Simulation summary

Ti4NiCu (#123) by PET-OMat-S (machine-learned potential) -> Hill shear modulus 53.09 GPa, modulus of elasticity (Hill average) 139.8 GPa, second-order elastic constant C11 199.6 GPa, second-order elastic constant C12 74.79 GPa, second-order elastic constant C13 112.3 GPa, second-order elastic constant C33 150.1 GPa
Ba3Sr3B2P2O6 (#187) by MACE-MPA-0 (machine-learned potential) -> Hill shear modulus 33.25 GPa, modulus of elasticity (Hill average) 82.36 GPa, highest zone-center phonon frequency of the computed cell 1184 cm-1, alloy formation enthalpy from the P63/mmc parent compounds Sr3BPO3 and Ba3BPO3 14.82 meV/atom, Hill-averaged Poisson ratio 0.238, polycrystalline longitudinal sound velocity 4.757 km s⁻¹
VFeF6 (#148) by HSE -> Hill shear modulus 36.55 GPa, modulus of elasticity (Hill average) 73.08 GPa, second-order elastic constant C11 67.23 GPa, second-order elastic constant C12 -26.65 GPa, second-order elastic constant C13 20.00 GPa, second-order elastic constant C33 94.58 GPa
NbRu5Si4 (#123) by GGA-PBEsol -> Hill shear modulus 97.19 GPa, modulus of elasticity (Hill average) 260.4 GPa, second-order elastic constant C11 498.2 GPa, second-order elastic constant C12 147.9 GPa, second-order elastic constant C13 177.8 GPa, second-order elastic constant C33 438.7 GPa